First-principles data

Compound  Space group  Case  Theory  Remark  Formation energy [eV atom⁻¹]  experiment
Al3PAsSb  P3m1  -  r2SCAN  -  -0.5  -
ITa2  C2/m, #12  -  LAK  doubtful: it includes the strain energy of another functional's geometry  0.6  -
BiMnO3  P4mm, #99  -  LDA  doubtful: it includes the strain energy of another functional's geometry  -1.6  -
C2SiW  P3m1, #156  -  PET-OMat-S (machine-learned potential)  -  0.2  -
La2O6SnZn  Fm-3m, #225  -  MACE-MPA-0+D3(BJ) (machine-learned potential)  -  -2.6  -
Hf3SnO8  Amm2  -  SCAN  doubtful: it includes the strain energy of another functional's geometry  -3.3  -
SnSc2Te4  -  sheet  LDA  doubtful: it includes the strain energy of another functional's geometry  -0.8  -
PtSn2  P31m  -  r2SCAN  doubtful: it includes the strain energy of another functional's geometry  -0.3  -
LiLaW2O8  I-4  -  PBEsol  -  -2.6  -
KO6YZr2  P4/mmm, #123  -  PBE  -  -3.1  -
AgAlLa4Sn2  C2/m, #12  -  PBEsol  -  -0.6  -
C2NbV  R3m, #160  -  PET-OMAD-S (machine-learned potential)  -  0.1  -
C2MoSe2Te  P2/m, #10  -  r2SCAN  doubtful: it includes the strain energy of another functional's geometry  0.8  -
Cu2Se4SnZn  Ama2, #40  -  PBE  -  -0.3  Cu2Se4SnZn (I-4): formation enthalpy = -391.91 kJ/mol (298 K, calorimetry from elements)
AgCuIn  I4mm, #107  -  LDA  -  0.0  -
CdCu2O5Zn2  R3m, #160  -  LDA  doubtful: it includes the strain energy of another functional's geometry  -1.0  -
C2SiTi  P3m1, #156  -  PBE  doubtful: it includes the strain energy of another functional's geometry  -0.2  -
InGa2PSb2  I-4m2  -  PBE  doubtful: it includes the strain energy of another functional's geometry  -0.1  -
Be3CdS2Te2  R3m, #160  -  vdW-DF-cx  -  -0.5  -
W2S3Se  P-6m2  P-6m2 order with 20% unlike pairs  SevenNet-0 (machine-learned potential)  doubtful: it includes the strain energy of another functional's geometry  -0.8  -
NbO4Zr  P-4m2, #115  -  SevenNet-0 (machine-learned potential)  -  -2.8  -
Pb7S4Se4Sn  Cmmm, #65  -  PBEsol  -  -0.5  -
ordered SrZr0.5Ti0.5O3  P4mm, #99  -  MACE-MPA-0 (machine-learned potential)  -  -3.3  -
ScBP2  P3m1  -  MACE-MPA-0 (machine-learned potential)  doubtful: it relaxed to a cell whose proportions differ from the given one's by over 8%  -0.3  -
CoOSSr  Pmmm, #47  -  PBE  -  -1.2  -
Cd2OS  P4/mmm, #123  -  PBE  doubtful: it includes the strain energy of another functional's geometry  -0.6  -
IrNiSi  F-43m  -  SevenNet-l3i5 (machine-learned potential)  -  0.0  -
Ge2Sc2Te5  P-3m1, #164  P-3m1 ordering, 43% unlike pairs  rev-vdW-DF2  -  -0.7  -
GeMoSi  P4/mmm, #123  -  SevenNet-l3i5 (machine-learned potential)  -  -0.3  -
HfZrRe2Si2  P-62m  -  SevenNet-l3i5 (machine-learned potential)  -  -0.8  -
ordered K0.5Li0.5NbO3  R3, #146  -  PBE  doubtful: it includes the strain energy of another functional's geometry  -2.5  -
Hf3MoN2  Amm2, #38  -  r2SCAN  doubtful: it includes the strain energy of another functional's geometry  -1.2  -